NH₂/H-terminated Si(100)-(2×1) (one of each per dimer, all NH₂ on the same side of the dimer row), band of the rock of NH2 bonded to Si (3 modes per cell) at the reacting site after the step N-H* + MoO2Cl2 → N-MoO2Cl* + HCl, 1.2 nm² cell; r2SCAN+rVV10 (remark: not checked against measurements; the product may have lower forms); IR intensity per cell with the field normal to the surface 6.9 km/mol
gaseous SiCl2(PMe3), name: dichloro(trimethylphosphine)silicon; G0W0@ωB97X-D3(BJ)//ωB97X-D3(BJ) (remark: not checked against measurements); ionization energy of occupied level 15, counted from the highest, degenerate levels grouped 23.5 eV; ionization energy of occupied level 16, counted from the highest, degenerate levels grouped 23.7 eV; ionization energy of occupied level 17, counted from the highest, degenerate levels grouped 24.4 eV; ionization energy of occupied level 18, counted from the highest, degenerate levels grouped 25.4 eV
rutile cell of 16 TiO₂ formula units with substitution of 1 La for Ti and 1 Cl for O, lowest arrangement found, stress-free, space group Cm, the ideal rutile cell's axes a ≤ b; PBEsol on r2SCAN+rVV10 geometries (remark: not checked against measurements; the rutile cell can't hold a distortion that may lower it; its symmetry isn't settled); average Born effective charge of O along the a axis -2.74 e; ⟨Z*_bb⟩ of O -2.74 e; average c-axis Born charge of oxygen -3.48 e; average Born effective charge of Cl along the a axis -1.33 e; ⟨Z*_bb⟩ of Cl -1.33 e; average c-axis Born charge of chlorine -1.63 e
hydroxylated alpha-phase Al₂O₃ (0001) with 15.3 × 10¹⁴ bridging OH groups per cm², surface O atom (bonded to H and 2 Al, and to W of the adsorbate; donating 2 H bonds to O; 0.2 Å above the adsorbate-free surface's top heavy atom) beside the adsorbed product of the step W(CO)6 → W(CO)5* + CO, coverage 0.73 per nm²; r2SCAN on r2SCAN+rVV10 geometries (remark: the product may have lower forms); ground-state Bader charge of O -1.47 e; atoms-in-molecules (AIM) charge on O with the core vacancy present and its charge counted -0.93 e
Al-substituted rutile TiO₂ (8-f.u. supercell, 2 Al_Ti, 1 oxygen vacancy), lowest arrangement found, (101) film clamped to the lattice of MoO2, space group P1, the ideal rutile cell's axes; DFT-LDA (remark: not checked against measurements; the film keeps a shear from its dopants' order); a 4.572 Å; unit-cell dimension b 4.815 Å; c-axis length 2.886 Å
quartz-type GeO₂, (N_O + Hf_Ge) complex, charge +1, spin 1, about C1 symmetry, nucleus: N with 1 Ge at 1.90 Å and 1 Hf at 2.35 Å, part of the defect and with the most spin; PBEsol on HSE06 geometries; isotropic ¹⁴N hfcc 18.0 MHz; ¹⁴N anisotropic hyperfine constant b (A∥ = a + 2b) -20.7 MHz; quadrupolar coupling constant C_Q for nitrogen-14 -3.24 MHz; ∫(ρ↑ − ρ↓) dV over the atom's Voronoi cell 1.778 electrons
Ru in P63/mmc, Os on Ru's site; DFT (r2SCAN); Bader charge on Os -0.12 e; Os magnetic moment 0 μ_B; trace of the relaxation volume tensor 0.5 Å^3; d_min(Os-Ru) 2.64 Å
anatase TiO₂(001) without adsorbates, etch step CH3F(g) → CH3 (on 1 O) + F (on 1 Ti), with the surface's Ti-O parted (CH3F breaking its C-F bond), 1.28 nm² cell; r2SCAN+rVV10 (remark: the surface is metastable, as it has a lower form); ΔZPE of adsorption before reaction 0.07 eV; ΔZPE of reaction (separated reactants → product) 0.07 eV
SiH3Cl adsorbed on Si-terminated C54-TiSi2(111) precovered with 3.7 N(CH3)2 per nm², 1.36 nm² cell; RPBE//rev-vdW-DF2 (remark: the same calculation in rev-vdW-DF2 missed its lab check on clean surfaces; an adsorbed state may be short-lived; it may split as it lands; a pose with a barely broken bond is lower); shift in adsorption energy vs. the clean surface (positive if weaker) 0.04 eV
rutile SnO2 in P42/mnm, Ag on Sn's site, net spin 1 μB at charge 0 and 2 μB at charge -1; HISS; configuration-coordinate difference ΔQ between the q = 0 and q = -1 equilibrium geometries 1.58 amu^½ Å; ΔR_max between charge states 0 and -1 0.12 Å
amorphous Ga-Zn oxide (Ga:Zn = 5:1), Ga atom (bonded to 4 O; 3.57 Å from the defect) at an O vacancy (charge +2; the missing O was bonded to 3 Ga; nearest metals Ga at 1.8 Å, Ga at 1.9 Å, Ga at 2.6 Å, Ga at 3.2 Å and Ga at 3.3 Å); DFT (r2SCAN) (remark: such values missed their lab check; a learned potential made the glass; includes a lasting rearrangement of the glass); ⁷¹Ga quadrupole coupling C_Q (eQV_zz/h) 18.6 MHz; quadrupolar asymmetry parameter η_Q 0.23
gas-phase ligand exchange Rh(C2H4)2(acac) + SiH3N(CH3)2 → Rh(N(CH3)2)(C2H4)2 + SiH3OC(CH3)(CHC(CH3)(O)), acac: acetylacetonate; PBE0-D3(BJ)//ωB97X-D3(BJ) (remark: not checked against measurements); Δ_rH(298 K) 151.1 kJ/mol